First-principles data

Ni [Fm-3m], adsorbed atomic S on the (111) surface, unreconstructed, with the A step (close-packed, with a square microfacet), on the vicinal (557) surface with terraces 12.0 Å wide, one S per 7.3 Å of step / r2SCAN+rVV10 on rescaled PBEsol geometries (remark: not checked against measurements; a single point with large forces left, so relaxing it would change the energy) / binding energy to the step (from its best terrace site to its best step site, positive if it gathers at steps): 0.61 eV / change in the step energy per length (on moving the S from the terrace to the step): -83 meV/Å / log10 of the ratio of its best step site's occupancy to its best terrace site's (dilute Boltzmann estimate at 25 °C): 10.3 / log10 of the ratio of its best step site's occupancy to its best terrace site's (dilute Boltzmann estimate at 200 °C): 6.5 / log10 of the ratio of its best step site's occupancy to its best terrace site's (dilute Boltzmann estimate at 400 °C): 4.6
Cu [Fm-3m, #225], solute element Al at the (111)-oriented free surface, (332) vicinal, no reconstruction, step B (close-packed, triangular microfacet), 11.7 Å terraces, 1 Al/7.6 Å of step / r2SCAN+rVV10 on rescaled PBEsol geometries (remark: not checked against measurements; sensitive to the k-mesh; the binding is too near zero to tell its sign) / binding energy to the step (from its best terrace site to its best step site, positive if it gathers at steps): -0.05 eV / change in the step energy per length (on moving the Al from the terrace to the step): 6 meV/Å / log10 of the ratio of its best step site's occupancy to its best terrace site's (dilute Boltzmann estimate at 25 °C): -0.8 / log10 of the ratio of its best step site's occupancy to its best terrace site's (dilute Boltzmann estimate at 200 °C): -0.5 / log10 of the ratio of its best step site's occupancy to its best terrace site's (dilute Boltzmann estimate at 400 °C): -0.4